Simulation summary

| Crystal | Space group | Case | Theory | Remark | Result |
|---|---|---|---|---|---|
| beta-OPb | - | ε_biax = +2.4% in the (100) plane | r2SCAN+rVV10 | - | strain energy per atom 6.149 meV atom⁻¹; mean in-plane normal stress in the tension-positive convention 2.244 GPa |
| Cd6S2SeTe3 | P3m1 | -1.6% biaxial strain in the (10-10) plane | PBEsol | - | strain energy per atom 3.432 meV atom⁻¹; mean in-plane normal stress in the tension-positive convention -1.101 GPa |
| NaSrHgBi | F-43m | -4.5% biaxial strain in the (001) plane | r2SCAN | - | strain energy per atom 27.13 meV atom⁻¹; mean in-plane normal stress in the tension-positive convention -3.252 GPa |
| SrPd4O8 | R-3m | -1.5% biaxial strain in the (0001) plane | PET-MAD-S 1.6 (machine-learned potential) | - | strain energy per atom 5.544 meV atom⁻¹; mean in-plane normal stress in the tension-positive convention -4.108 GPa |
| A15 AuTa3 | - | ε_biax = -1% in the (111) plane | EAM (force field) | - | strain energy per atom 1.965 meV atom⁻¹; mean in-plane normal stress in the tension-positive convention -1.668 GPa |
| tetragonal Ag3PS4 | #121 | ε_biax = -1% in the (001) plane | PBEsol+D3 | - | strain energy per atom 0.567 meV atom⁻¹; mean in-plane normal stress in the tension-positive convention -0.452 GPa |
| trigonal Mo3NbSe6Te2 | #156 | ε_biax = +0.8% in the (0001) plane | r2SCAN+D3(BJ) | - | strain energy per atom 1.626 meV atom⁻¹; mean in-plane normal stress in the tension-positive convention 1.561 GPa |
| P2-CoNaO2 | #194 | +3% [1-100]/[0001] shear strain | r2SCAN | - | strain energy per atom 1.780 meV atom⁻¹; tangential stress 2.016 GPa |
| fcc Fe | - | under uniaxial strain of -1% in the [110] direction | MACE-MPA-0 (machine-learned potential) | - | strain energy per atom 0.541 meV atom⁻¹; uniaxial normal stress (compression negative) -1.776 GPa |
| tetragonal Ba2F6Zn | #139 | (110) plane strained biaxially by -3%, remaining dimensions unchanged | PET-OMAD-S+D3(BJ) (machine-learned potential) | - | strain energy per atom 13.21 meV atom⁻¹; mean in-plane normal stress in the tension-positive convention -5.225 GPa |
| TlGaF6 | R-3 | +3% biaxial strain in the (0001) plane, other dimensions held | PET-OMAD-S+D3(BJ) (machine-learned potential) | - | strain energy per atom 3.744 meV atom⁻¹; mean in-plane normal stress in the tension-positive convention 1.394 GPa |
| triclinic ordered Mg0.2Cd0.4Zn0.4O | #1 | ε_biax = -1% in the (001) plane | SevenNet-0 (machine-learned potential) | - | strain energy per atom 0.762 meV atom⁻¹; mean in-plane normal stress in the tension-positive convention -0.880 GPa |
| Fe3B | I-42m | +3% biaxial strain in the (001) plane, other dimensions held | PET-OMat-S (machine-learned potential) | - | strain energy per atom 20.47 meV atom⁻¹; mean in-plane normal stress in the tension-positive convention 10.71 GPa |
| Fe3PdNi12 | P4/mmm | +4.5% shear strain between [001] and [110] | EAM (force field) | - | strain energy per atom 7.810 meV atom⁻¹; tangential stress 4.876 GPa |
| Y5Mo2O12 | C2/m | +1.5% uniaxial strain along [100] | SevenNet-0 (machine-learned potential) | - | strain energy per atom 1.699 meV atom⁻¹; uniaxial normal stress (compression negative) 2.671 GPa |
| orthorhombic Ca3GeO | #74 | under uniaxial strain of +2% in the [100] direction | r2SCAN | - | strain energy per atom 3.181 meV atom⁻¹; uniaxial normal stress (compression negative) 2.414 GPa |
| antipolar orthorhombic O2Zr | - | ε_biax = -0.8% in the (001) plane | PET-OMAD-S (machine-learned potential) | - | strain energy per atom 1.559 meV atom⁻¹; mean in-plane normal stress in the tension-positive convention -2.811 GPa |
| monoclinic ordered MgHfPt2Sb0.5As1.5 | #5 | (001) plane strained biaxially by -2.4%, remaining dimensions unchanged | PBEsol | - | strain energy per atom 21.64 meV atom⁻¹; mean in-plane normal stress in the tension-positive convention -7.766 GPa |
| rhombohedral Pb4S2Se3Sn | #166 | ε_biax = +1% in the (0001) plane | CHGNet 0.3.0 (machine-learned potential) | - | strain energy per atom 0.376 meV atom⁻¹; mean in-plane normal stress in the tension-positive convention 0.210 GPa |
| trigonal ordered Cd0.75Zn0.25S0.75Te0.25 | #156 | under uniaxial strain of -1% in the [11-20] direction | N12 | - | strain energy per atom 0.375 meV atom⁻¹; uniaxial normal stress (compression negative) -0.435 GPa |
| rhombohedral ordered In0.4Ga0.6As0.6Sb0.4 | #160 | under uniaxial strain of -0.75% in the [0001] direction | optPBE-vdW | - | strain energy per atom 0.457 meV atom⁻¹; uniaxial normal stress (compression negative) -0.636 GPa |
| beta-O3W | #60 | under uniaxial strain of +3.6% in the [001] direction | PET-OMat-S (machine-learned potential) | doubtful | strain energy per atom 11.49 meV atom⁻¹; uniaxial normal stress (compression negative) 5.976 GPa |
| langasite-type Ga5La3O14Sn | - | (0001) plane strained biaxially by -3%, remaining dimensions unchanged | PBEsol | - | strain energy per atom 23.76 meV atom⁻¹; mean in-plane normal stress in the tension-positive convention -9.892 GPa |
| trigonal AlGa4InN6 | #143 | under uniaxial strain of -1% in the [0001] direction | LDA | - | strain energy per atom 1.181 meV atom⁻¹; uniaxial normal stress (compression negative) -3.124 GPa |